{"compound": "wurtzite AlN with Zn on 16.7% of the cation sites and Hf on 16.7% of the cation sites", "system": "(0001) film at 0% biaxial strain, one quasi-random Al32Zn8Hf8N48 cell, single domain", "method": "DFT-PBEsol", "remark": "not checked against measurements", "piezoelectric stress constant e33 [C m⁻²]": 2.22, "piezoelectric stress constant e31 [C m⁻²]": -0.68, "piezoelectric stress constant e15 [C m⁻²]": -0.32, "e31,f [C m⁻²]": -1.79}
{"compound": "wz-GaN:Ca,Ge with 8.33% Ca and 8.33% Ge as percentages of all cation sites", "system": "stress-free, one quasi-random Ga40Ca4Ge4N48 cell, single domain", "method": "r²SCAN+rVV10", "remark": "not checked against measurements", "piezoelectric stress constant e33 [C m⁻²]": 0.81, "piezoelectric stress constant e31 [C m⁻²]": -0.41, "piezoelectric stress constant e15 [C m⁻²]": -0.34, "e31,f [C m⁻²]": -0.66}
{"compound": "polar orthorhombic (Pca21) Hf0.5Zr0.5O2 with W on 12.5% of the cation sites and compensating vacancies on 6.25% of the cation sites", "system": "stress-free, one quasi-random Zr14Hf12W4O64 cell, single domain, axis 1 the long one and 3 along the polarization as counted from fluorite", "method": "DFT-HSE06", "remark": "not checked against measurements; the polar phase is strongly distorted; functionals disagree widely", "piezoelectric stress constant e33 [C m⁻²]": -1.42}
{"compound": "Ge-doped, O-deficient polar orthorhombic Pca2_1 ZrO₂ with Ge on 6.25% of cation sites and uncompensated vacancies on 1.56% of O sites", "system": "stress-free, one quasi-random Zr30Ge2O63 cell, single domain, axis 1 the long one and 3 along the polarization as counted from fluorite", "method": "DFT-PBEsol", "remark": "not checked against measurements", "piezoelectric stress constant e33 [C m⁻²]": -1.80, "piezoelectric stress constant e31 [C m⁻²]": -1.61, "piezoelectric stress constant e32 [C m⁻²]": -1.82, "piezoelectric stress constant e15 [C m⁻²]": -0.65, "piezoelectric stress constant e24 [C m⁻²]": 0.91}
{"compound": "polar orthorhombic ZrO₂ (space group 29) with cation-site Mg at 3.12% and compensating O vacancies on 1.56% of the O sublattice", "system": "(111) film at -2% biaxial strain, one quasi-random Zr31MgO63 cell, single domain, axis 1 the long one and 3 along the polarization as counted from fluorite", "method": "DFT-PBEsol", "remark": "not checked against measurements", "piezoelectric stress constant e33 [C m⁻²]": -1.94, "piezoelectric stress constant e31 [C m⁻²]": -1.05, "piezoelectric stress constant e32 [C m⁻²]": -1.88, "piezoelectric stress constant e15 [C m⁻²]": -0.18, "piezoelectric stress constant e24 [C m⁻²]": 0.78}
{"compound": "polar orthorhombic (Pca21) HfO₂ with Ce on 12.5% of the cation sites", "system": "(111) film at +2% biaxial strain, one quasi-random Hf28Ce4O64 cell, single domain, axis 1 the long one and 3 along the polarization as counted from fluorite", "method": "DFT (LDA)", "remark": "not checked against measurements", "piezoelectric stress constant e33 [C m⁻²]": -1.38, "piezoelectric stress constant e31 [C m⁻²]": -1.68, "piezoelectric stress constant e32 [C m⁻²]": -1.30, "piezoelectric stress constant e15 [C m⁻²]": -0.22, "piezoelectric stress constant e24 [C m⁻²]": 0.72}
{"compound": "Al,Gd-codoped polar orthorhombic (Pca2_1) HfO₂ with Al on 3.12% and Gd on 3.12% of the cation sites and compensating vacancies on 1.56% of the O sites", "system": "stress-free, one quasi-random Hf30AlGdO63 cell, single domain, axis 1 the long one and 3 along the polarization as counted from fluorite", "method": "DFT-PBEsol", "remark": "not checked against measurements", "piezoelectric stress constant e33 [C m⁻²]": -1.39, "piezoelectric stress constant e31 [C m⁻²]": -1.67, "piezoelectric stress constant e32 [C m⁻²]": -1.38, "piezoelectric stress constant e15 [C m⁻²]": -0.21, "piezoelectric stress constant e24 [C m⁻²]": 0.72}
{"compound": "wz-AlN:Ca,Ti with 16.7% Ca and 16.7% Ti as percentages of all cation sites", "system": "(0001) film at +3% biaxial strain, one quasi-random Al32Ca8Ti8N48 cell, single domain", "method": "DFT-PBEsol", "remark": "not checked against measurements", "piezoelectric stress constant e33 [C m⁻²]": 2.43, "piezoelectric stress constant e31 [C m⁻²]": -0.40, "piezoelectric stress constant e15 [C m⁻²]": -0.13, "e31,f [C m⁻²]": -2.00}
{"compound": "wurtzite AlN with As on 8.33% of the anion sites", "system": "stress-free, Al48N44As4 cell, single domain", "method": "DFT (LDA)", "remark": "not checked against measurements", "piezoelectric stress constant e33 [C m⁻²]": 1.51, "piezoelectric stress constant e31 [C m⁻²]": -0.50, "piezoelectric stress constant e15 [C m⁻²]": -0.33, "e31,f [C m⁻²]": -0.92}
{"compound": "polar orthorhombic (Pca21) Hf₀.₅Zr₀.₅O₂ with Sn on 6.25% of the cation sites", "system": "(001) film at -2% biaxial strain, one quasi-random Hf15Zr15Sn2O64 cell, single domain, axis 1 the long one and 3 along the polarization as counted from fluorite", "method": "DFT-PBEsol", "remark": "not checked against measurements", "piezoelectric stress constant e33 [C m⁻²]": -0.94, "piezoelectric stress constant e31 [C m⁻²]": -1.07, "piezoelectric stress constant e32 [C m⁻²]": -1.65, "piezoelectric stress constant e15 [C m⁻²]": -0.09, "piezoelectric stress constant e24 [C m⁻²]": 0.78}
{"compound": "polar orthorhombic HfO₂ (space group 29) with cation-site La at 12.5% and compensating O vacancies on 3.12% of the O sublattice", "system": "(001) film at -2% biaxial strain, one quasi-random Hf28La4O62 cell, single domain, axis 1 the long one and 3 along the polarization as counted from fluorite", "method": "r²SCAN+rVV10", "remark": "not checked against measurements; the polar phase is strongly distorted", "piezoelectric stress constant e33 [C m⁻²]": 0.11, "piezoelectric stress constant e31 [C m⁻²]": 0.49, "piezoelectric stress constant e32 [C m⁻²]": -0.96, "piezoelectric stress constant e15 [C m⁻²]": 0.52, "piezoelectric stress constant e24 [C m⁻²]": 1.04}
{"compound": "wz-GaN:Zn,Ti with 16.7% Zn and 16.7% Ti as percentages of all cation sites", "system": "stress-free, one quasi-random Ga32Zn8Ti8N48 cell, single domain", "method": "DFT-r2SCAN", "remark": "not checked against measurements", "piezoelectric stress constant e33 [C m⁻²]": 0.89, "piezoelectric stress constant e31 [C m⁻²]": -0.38, "piezoelectric stress constant e15 [C m⁻²]": -0.20, "e31,f [C m⁻²]": -0.69}